First-principles data

Formula  Case  Theory  Remark  Zero-point energy contribution to the forward reaction barrier for hydrogen (¹H) [eV]  Zero-point correction to the forward migration or reaction barrier for ²H [eV]  ZPVE correction to the reverse reaction barrier with H [eV]  ΔZPE‡_rev (D) [eV]  Reaction-energy shift from zero-point motion for ¹H [eV]  Zero-point vibrational energy (ZPVE) correction to the energy of reaction, deuterium case [eV]
threefold-coordinated Ge with two Si and one Ge neighbours and an unpaired dangling bond, near SiO2 on relaxed Si0.5Ge0.5(001)  0.5 Å into the Si0.5Ge0.5 from interface 2, total charge 0, reaction: Ge-H + HCl → Ge-Cl + H2  r2SCAN  one path at one site in one model; the start differs between HSE06 and r2SCAN; only H's modes are counted; not checked against measurements  -0.057  -0.040  -0.047  -0.033  -0.010  -0.007